Computed values

Compound  Symmetry  System  Theory  Computed max. energy gap near E_F [eV]  Computed E_gap (HOMO-LUMO) [eV]
Ge₂As₂Te₅  #164  substitutional Sb impurity at the Ge site, 1 in 8  r2SCAN+rVV10  0.276  0.000